Computed values

crystal  system  theory  remark  reaction entropy at 298 K and 1 bar [J/(mol K)]  zero-point contribution to the reaction enthalpy [kJ/mol]
gas-phase ligand metathesis Ir(acac)(CO)2 + SiH2Cl2 → IrCl(CO)2 + SiH2ClOC(CH3)(CHC(CH3)(O))  acac: acetylacetonate  ωB97X-D3(BJ)  -  37.6  -0.7
gas-phase reaction Si(CH3)3(N(CH3)2) + Si(OH)2(OSiH3)2 → Si(CH3)3(OSi(OH)(OSiH3)2) + HN(CH3)2  second reactant: a molecular model of a geminal silanol; surface modeled: silica  ωB97X-D3(BJ)  -  -11.1  3.3
formation of W(N(CH3)2)F5 and SiH3F from WF6 and SiH3N(CH3)2 by gas-phase ligand exchange  -  ωB97X-D3(BJ)  -  7.2  -0.8
the gas-phase addition MoO2Cl2 + SiH4 → MoO(SiH3)(OH)Cl2  -  ωB97X-D3(BJ)  -  -133.1  13.7
the gas-phase reaction Si(CH3)3(OCH3) + SiF(OH)(OSiH3)2 → Si(CH3)3(OSiF(OSiH3)2) + CH3OH  second reactant: a molecular model of a silanol beside a fluoride; surface modeled: silica  ωB97X-D3(BJ)  -  -34.3  2.3
vapor-phase conversion of WF6 and AlI3 into WF5I and AlFI2 by exchange of ligands  -  ωB97X-D3(BJ)  -  28.0  -1.1
homogeneous gas reaction in which NiCl2 oxidatively adds SiH4 to afford NiH(SiH3)Cl2  -  ωB97X-D3(BJ)  spin-contaminated; a species has a lower, rearranged form; a species is a high-lying singlet, not what would really form  -108.3  -4.6
the gas-phase protolysis TiI4 + HCl → TiClI3 + HI  -  ωB97X-D3(BJ)  -  18.6  -2.0
RuO4 + NH3 → RuO2(NH2O)(OH) (addition, gas phase)  -  ωB97X-D3(BJ)  -  -120.3  11.3
the gas-phase abstraction Rh(acac)(cod) + OH → Rh(cyclo[CH2CH2CHCHCH2CHCHCH])(acac) + H2O  acac: acetylacetonate, cod: 1,5-cyclooctadiene  ωB97X-D3(BJ)  -  23.0  -3.3
gas-phase formation of Rh(CH3O)Cl2 and HCl from RhCl3 and CH3OH by protonolysis  -  ωB97X-D3(BJ)  a ground state's spin is unsure  -14.2  -9.8
gas-phase abstraction Ni(tmeda)Cl2 + H → Ni(CH3N(CH3)CH2CHN(CH3)CH3)Cl2 + H2  tmeda: tetramethylethylenediamine  ωB97X-D3(BJ)  spin-contaminated  34.2  -10.1
gas-phase reaction Hf(MeCp)2(CH3)2 + cyclo[OSiH2OSiH2OSiH2] → Hf(OSiH2OSiH2OSiH2CH3)(MeCp)2(CH3)  second reactant: a molecular model of a siloxane ring of three Si; surface modeled: silica  ωB97X-D3(BJ)  -  -157.5  4.1
the gas-phase abstraction MoCl5 + H → MoCl4 + HCl  -  ωB97X-D3(BJ)  -  36.3  12.9
gas-phase abstraction reaction of CoCl2 with CH3 to give CoCl and CH3Cl  -  ωB97X-D3(BJ)  -  -2.9  18.2
gas-phase formation of Ti(OOH)I3 and HI from TiI4 and H2O2 by protonolysis  -  ωB97X-D3(BJ)  -  5.1  -10.4
gas-phase formation of Al(HCOO)(CH3)2 and H2 from AlH(CH3)2 and HCOOH by protonolysis  -  ωB97X-D3(BJ)  -  -65.5  -12.6
gas-phase reaction WCl5 + cyclo[NHSiH2NHSiH2] → W(cyclo[NSiH2NHSiH2])Cl4 + HCl  second reactant: a molecular model of a silazane ring of two Si; surface modeled: silicon nitride  ωB97X-D3(BJ)  a structure keeps a stray imaginary mode  -22.2  -9.3
gas-phase reaction HfCpCl3 + SiH3OSiOSiH3 → Hf(SiCl(OSiH3)2)CpCl2  second reactant: a molecular model of a twofold Si, which is a silylene; surface modeled: silica  ωB97X-D3(BJ)  -  -187.9  5.4
vapor-phase conversion of AlCl3 and Al(CH3)3 into Al(CH3)Cl2 and Al(CH3)2Cl by exchange of ligands  -  ωB97X-D3(BJ)  -  19.7  1.9
gas-phase protolysis WH2Cp2 + HI → WH2CpI + CpH  -  ωB97X-D3(BJ)  -  54.8  5.5
the gas-phase reaction HfCp2Cl2 + Si(OH)(CH3)(OSiH3)2 → Hf(OSi(CH3)(OSiH3)2)Cp2Cl + HCl  second reactant: a molecular model of a silanol beside a methyl; surface modeled: a low-k organosilicate  ωB97X-D3(BJ)  -  -64.7  -8.8
gas-phase abstraction reaction of TiBr4 with CH3 to give TiBr3 and CH3Br  -  ωB97X-D3(BJ)  -  25.4  16.6
the gas-phase reaction SiCl3(CH2CH2CH3) + Si(OSiH3)3 → SiCl2(CH2CH2CH3) + SiCl(OSiH3)3  second reactant: a molecular model of an E′ centre, which is a threefold Si with an unpaired electron; surface modeled: silica  ωB97X-D3(BJ)  -  5.5  1.5